Computed values

C11b Cr2Al (I4/mmm, No. 139), +2% strain along the [100] axis, no transverse cell relaxation
functional: HSE06
softest optical mode frequency at q = 0 (negative if unstable): 240.5 1/cm

ordered Cd0.5Zn0.5S (P3m1, No. 156)
functional: GGA-PBEsol
softest optical mode frequency at q = 0 (negative if unstable): 56.55 1/cm
orientation-averaged phonon thermal conductivity at room temperature: 10.57 W/m·K
κ_L perpendicular to c at room temperature: 10.81 W/m·K
lattice thermal conductivity κ_L along c at room temperature: 10.08 W/m·K
orientation-averaged phonon thermal conductivity at room temperature for isotopically pure material: 11.15 W/m·K